Computed values

| formula | system | method | remark | result |
|---|---|---|---|---|
| reaction HCOOH* → HCO* + OH* on Rh(211) precovered with 1.7 hfac per nm² | 1.78 nm² cell, hfac: hexafluoroacetylacetonate | RPBE//rev-vdW-DF2 | the layer has a lower arrangement that the search missed; the search may have missed a lower arrangement of the layer | activation barrier from the adsorbed reactant 0.99 eV; reverse activation barrier from the separately adsorbed products 1.48 eV |
| surface reaction Ni(CH2CHCH2)2(ads) → Ni(CH2CHCH2)(CH2CHCH)(ads) + H(ads) on Ni/Si-terminated NiSi(111) initially covered with CH2CHCH2 at 1.7 per nm² | supercell area of 1.16 nm² | RPBE//rev-vdW-DF2 | the layer rearranges into a higher form than its reference, and a lower one may exist | activation barrier from the adsorbed reactant 0.77 eV; energy of the transition state relative to the gas-phase reactant 0.38 eV |
| Ir–ring bond cleavage in adsorbed Ir(cyclo[CCH2CH2CHCHCH2CH2CH]) on Ir(100), giving Ir* and cyclo[CCH2CH2CHCHCH2CH2CH]* | - | optB88-vdW//rev-vdW-DF2 | the same calculation in rev-vdW-DF2 missed its lab check; a much lower path may exist; an earlier saddle may be higher; further bonds break past the saddle | activation barrier from the adsorbed reactant 1.26 eV |
| (CH3)2NNH2* → CH3N(CH2)NH2* + H* on Mo(110) precovered with 5.3 Br/nm² | supercell area of 1.12 nm² | rev-vdW-DF2 | this method missed its lab check on clean surfaces' barriers | activation barrier from the adsorbed reactant 0.51 eV; energy of the transition state less that on the clean surface, both relative to the gas 0.69 eV |